Simulation summary

H interstitial in 5:1:6 (In:Ga:Zn) amorphous In-Ga-Zn oxide, sample #1, 162 atoms by HSE06 (relaxed in HSE06) (remark: a learned potential made the glass; not checked against measurements; the RPA puts such levels lower in energy) => transition level below conduction band (+1/-1, between each charge's most stable site, counting only the hydride at -1) -1.13 eV
clean Cu(111) surface, reaction [C5H4N]* + Hf(NEtMe)4 → NEtMe* + [C5H4N]Hf(NEtMe)3* (Hf(NEtMe)4 = tetrakis(ethylmethylamido)hafnium) at a full inhibitor layer of pyridine (bound by pyridine → C5H4N* + ½ H2; 4.7 per nm²), 1.48 nm² supercell by r2SCAN+rVV10 (remark: not checked against measurements; a surface atom is drawn up, over an unknown barrier; from a constrained structure, not a true saddle) => transition-state energy (relative to the separated reactants) 3.22 eV, activation barrier (from the adsorbed state) 3.95 eV